Calculated properties

rock-salt TiC (space group Fm-3m), W on Ti's site by PBEsol (remark: not checked against measurements) => isotropic elastic dipole (positive for lattice expansion) 0.2 eV
B2 nickel monoaluminide (space group Pm-3m), Mg_Ni center by RPBE (remark: not checked against measurements) => isotropic elastic dipole (positive for lattice expansion) 9.2 eV
rock-salt TaC (space group Fm-3m), O on C's site by r²SCAN (remark: not checked against measurements) => isotropic elastic dipole (positive for lattice expansion) 3.2 eV
B2 ruthenium aluminide, Rh_Ru center by PBEsol (remark: not checked against measurements) => isotropic elastic dipole (positive for lattice expansion) -0.3 eV
sphalerite (zinc sulfide), Ge_Zn center, global-minimum configuration found for each charge state by DD-r2SCAN (remark: not checked against measurements) => one third of the trace of the isotropic elastic dipole tensor, Tr(P)/3, in the 0 charge state (positive if the defect expands the lattice) 7.1 eV
diamond-cubic Ge (space group Fd-3m), As on Ge's site, in its lowest form at each charge by DD-r2SCAN => isotropic elastic dipole in charge state +1 with the Fermi level at the VBM (positive for lattice expansion) 1.2 eV
body-centered cubic tantalum, Zr_Ta center by r²SCAN (remark: the same calculation in PBEsol missed its lab check) => isotropic elastic dipole (positive for lattice expansion) 5.0 eV
rock-salt ZrN (space group Fm-3m), Re on Zr's site by RPBE (remark: not checked against measurements) => isotropic elastic dipole (positive for lattice expansion) -6.9 eV
bcc iron, Al_Fe center by RPBE (remark: this method missed its lab check) => isotropic elastic dipole (positive for lattice expansion) 4.4 eV
theta-CuAl2 (space group I4/mcm), vacancy of Cu by PBEsol (remark: not checked against measurements) => isotropic elastic dipole (positive for lattice expansion) -3.9 eV
zinc-blende SiGe (space group F-43m), P_Si center, ordered alloy, ground-state structure in each charge state by HSE06 (remark: the same atoms are lower as another defect; not checked against measurements) => isotropic elastic dipole in charge state +1 with the Fermi level at the VBM (positive for lattice expansion) -0.5 eV
C (space group Fd-3m), vacancy of C, in its lowest form at each charge by r²SCAN => isotropic elastic dipole in charge state -1 with the Fermi level at the VBM (positive for lattice expansion) 1.9 eV
face-centered cubic aluminum, Nᵢ center, in the lowest-energy configuration along its migration path by r²SCAN (remark: the same calculation in PBEsol missed its lab check) => isotropic elastic dipole (positive for lattice expansion) 6.6 eV
3C-gallium phosphide, Mgᵢ center, in the lowest-energy configuration along its migration path by PBEsol (remark: not checked against measurements) => isotropic elastic dipole in charge state +2 with the Fermi level at the VBM (positive for lattice expansion) 10.7 eV
zinc-blende aluminum arsenide, As_Al center, global-minimum configuration found for each charge state by DD-r2SCAN (remark: not checked against measurements) => isotropic elastic dipole in charge state +2 with the Fermi level at the VBM (positive for lattice expansion) 1.1 eV
bcc molybdenum, Pd_Mo center by RPBE (remark: the same calculation in PBEsol missed its lab check) => isotropic elastic dipole (positive for lattice expansion) -0.3 eV